First-principles data

Task: estimate the DFT-PBE result for a neutral missing oxygen atom (VO) (next to 1 Lu and 3 Y) in La2Y2Lu2O9 (P3m1) (supercell of 45 atoms).
Answer: avg. 1NN radial relaxation around the defect (+ outward, − inward) 0.008 Å and largest displacement of a host atom 0.073 Å